First-principles data

TASK gives tetragonal In4Ga3AlAs8 in P-4m2, tetragonal an electron effective mass m* of 0.07 m0.
BLYP predicts that monoclinic Li2CdGeS3Se in Cm, monoclinic has an electron effective mass m* of 0.24 m0.
rev-vdW-DF2 predicts that monoclinic RuO4 (ruthenium tetraoxide) in C2/c, monoclinic (at 3 GPa) has an electron effective mass m* of 2.79 m0.
r²SCAN predicts that tetragonal NaLiBeGeSe4 in I-4, tetragonal (+0.5% uniaxial strain along [001]) has an electron effective mass m* of 0.69 m0.
r2SCAN+D3(BJ) gives triclinic C14H14I2N2OZn in P-1, triclinic (remark: doubtful) an electron effective mass m* of 6.30 m0.
HSE06 gives rhombohedral K2BaSnI6 in R3, rhombohedral (at 4 GPa) (remark: doubtful) an electron effective mass m* of 2.24 m0.
PBEsol predicts that rhombohedral ScMg3AlO6 in R3m, rhombohedral has an electron effective mass m* of 0.43 m0.
r²SCAN gives rhombohedral MgBe2Zn2S5 in R3m, rhombohedral (-2% biaxial strain in the (10-10) plane) an electron effective mass m* of 0.43 m0.